Simulation summary

substitutional Hf at the Ni site 5.0 Å below the Ni/Si-terminated NiSi(010) surface (cell edges b₀ < a₀ < c₀) was studied in RPBE on rescaled rev-vdW-DF2 geometries (remark: the same calculation in rev-vdW-DF2 missed its lab check on pure metals), where its ΔE for host + Hf(s) → host with Hf replacing one Ni + Ni(s, ferromagnetic) equals 2.08 eV.
Within BEEF-vdW on rescaled rev-vdW-DF2 geometries, Sc_Al in IrAl(110) (top surface layer, Al/Ir-terminated) (remark: the same calculation in rev-vdW-DF2 missed its lab check on pure metals) is found to have an energy to replace one aluminum atom with scandium using the elemental solids as reservoirs of -0.54 eV and an energy change on moving the impurity to this site from an equivalent site 4.4 Å below the surface of -0.50 eV.
Zn on Ru's site in amorphous Ru50Zr50 (mean over sites) was studied in RPBE on r2SCAN geometries (remark: not checked against measurements; a learned potential made the glass), where its formation energy of the substitutional atom, bulk Zn and Ru references equals 0.05 eV.
Within RPBE on rescaled rev-vdW-DF2 geometries, Zr substituting for one N atom 4.8 Å below the N-terminated (10-11) surface of TaN in the ε phase (optimized geometry has Zr off its nominal site) (remark: the same calculation in rev-vdW-DF2 missed its lab check on pure metals; metastable, as a structure with a displaced host atom lies over 1 eV lower) is found to have a ΔE_sub for Zr replacing N, bulk Zr and gas-phase NH3 − 3/2 H2 references of 9.94 eV.
Within RPBE on rescaled rev-vdW-DF2 geometries, Pd in place of one Ru atom 0.8 Å below the stepped Ru(10-15) surface (remark: the same calculation in rev-vdW-DF2 missed its lab check on pure metals) is found to have an energy to replace one ruthenium atom with palladium using the elemental solids as reservoirs of -0.10 eV and an energy change on moving the impurity to this site from an equivalent site 3.9 Å below the surface of -0.62 eV.
Ag substituting for one Si atom at a depth of 2.3 Å in Mo/Si-terminated tetragonal MoSi2(110) was studied in rev-vdW-DF2 (remark: this method missed its lab check on pure metals), where its energy to replace one silicon atom with silver using the elemental solids as reservoirs equals 3.05 eV.
Within RPBE on r2SCAN geometries, K on Ru's site in amorphous Ru37Ta37N26 (mean over sites) (remark: not checked against measurements; a learned potential made the glass; only 2 sites gave a value) is found to have a formation energy of the substitutional atom, bulk K and Ru references of 4.79 eV.
Hf in place of one Ni atom 2.0 Å below the ferromagnetic Ni(111) surface was studied in RPBE on rescaled rev-vdW-DF2 geometries (remark: the same calculation in rev-vdW-DF2 missed its lab check on pure metals), where its ΔE for host + Hf(s) → host with Hf replacing one Ni + Ni(s, ferromagnetic) equals -1.39 eV and its energy change on moving the impurity to this site from an equivalent site 4.0 Å below the surface equals -0.30 eV.
Within r2SCAN+rVV10 on rescaled rev-vdW-DF2 geometries, one Hf-for-Sc substitution 4.8 Å deep in ScSi(010) with Sc termination (unit-cell axes c < a < b) (remark: the same calculation in rev-vdW-DF2 missed its lab check on pure metals; run without spin, though it may be magnetic) is found to have an energy to replace one scandium atom with hafnium using the elemental solids as reservoirs of 0.16 eV.
Rh_Ti defect at a depth of 4.5 Å in Si-terminated C49-TiSi2(021) (axis setting a < c < b) was studied in BEEF-vdW on rescaled rev-vdW-DF2 geometries (remark: the same calculation in rev-vdW-DF2 missed its lab check on pure metals; the real surface would probably be partly covered by its own adatoms), where its energy to replace one titanium atom with rhodium using the elemental solids as reservoirs equals 1.68 eV.
substitutional lithium on an titanium site in a-Ti42Si8N50 (site-averaged) was studied in r²SCAN (remark: not checked against measurements; a learned potential made the glass), where its formation energy of the substitutional atom, bulk Li and Ti references equals 0.95 eV.
Mo substituting for one Ti atom at a depth of 0.4 Å in Si/Ti-terminated TiSi(210) (b < c < a setting) was studied in rev-vdW-DF2 (remark: this method missed its lab check on pure metals), where its energy to replace one titanium atom with molybdenum using the elemental solids as reservoirs equals 0.74 eV and its energy change on moving the impurity to this site from an equivalent site 5.1 Å below the surface equals -0.20 eV.